Ce₂IrIn₈ (space group P4/mmm) by r²SCAN => field gradient Vzz (Ir) -1.39 ×10²¹ V/m², field gradient's asymmetry (Ir) 0.00, quadrupole coupling size (Ir) 27.5 MHz, highest NQR line (Ir) 13.7 MHz
Hf₂ZrNi₂AuZn₃ (space group Amm2) by r²SCAN => field gradient Vzz (Hf) 8.91 ×10²¹ V/m², field gradient's asymmetry (Hf) 0.00, quadrupole coupling size (Hf) 726 MHz, highest NQR line (Hf) 156 MHz
Pd₃Pt₂Au₄ (space group C2/m) by r²SCAN => field gradient Vzz (Pt) -8.32 ×10²¹ V/m², field gradient's asymmetry (Pt) 0.14
Ti8IrSi2 (space group C2/m) by r²SCAN => field gradient Vzz (Ir) 15.2 ×10²¹ V/m², field gradient's asymmetry (Ir) 0.77, quadrupole coupling size (Ir) 301 MHz, highest NQR line (Ir) 165 MHz
TiAuSn (space group P6₃mc) by r²SCAN => field gradient Vzz (Au) 6.01 ×10²¹ V/m², field gradient's asymmetry (Au) 0.25
Cs₄AgAuI₂ (space group P2/m) by r²SCAN+rVV10 => field gradient Vzz (Au) 0.50 ×10²¹ V/m², field gradient's asymmetry (Au) 0.95, quadrupole coupling size (Au) 6.57 MHz, highest NQR line (Au) 3.75 MHz
La₂ScGa₂ (space group C2/m) by r²SCAN => field gradient Vzz (Sc) -1.30 ×10²¹ V/m², field gradient's asymmetry (Sc) 0.57, quadrupole coupling size (Sc) 6.89 MHz, highest NQR line (Sc) 1.43 MHz
Pt₃AuZn₂ (space group P4/mmm) by r²SCAN => field gradient Vzz (Au) -2.19 ×10²¹ V/m², field gradient's asymmetry (Au) 0.00, quadrupole coupling size (Au) 28.9 MHz, highest NQR line (Au) 14.5 MHz
LaIrIn₂Bi (space group P4/mmm) by r²SCAN+rVV10 => field gradient Vzz (La) -0.11 ×10²¹ V/m², quadrupole coupling size (La) 0.559 MHz, highest NQR line (La) 0.120 MHz, field gradient Vzz (Ir) 60.9 ×10²¹ V/m², field gradient's asymmetry (Ir) 0.00
Sr2GaIrO6 (space group P21/c) by r²SCAN => field gradient Vzz (Ir) 21.6 ×10²¹ V/m², field gradient's asymmetry (Ir) 0.27, quadrupole coupling size (Ir) 426 MHz, highest NQR line (Ir) 216 MHz
CrMnFeGe (space group I-4m2) by r²SCAN => field gradient Vzz (Cr) -0.28 ×10²¹ V/m², field gradient's asymmetry (Cr) 0.00, quadrupole coupling size (Cr) 1.03 MHz, highest NQR line (Cr) 0.513 MHz, field gradient Vzz (Mn) 2.12 ×10²¹ V/m², field gradient's asymmetry (Mn) 0.00
Pd₁₄AuTe (space group Amm2) by r²SCAN => field gradient Vzz (Au) 16.3 ×10²¹ V/m², field gradient's asymmetry (Au) 0.29, quadrupole coupling size (Au) 215 MHz, highest NQR line (Au) 109 MHz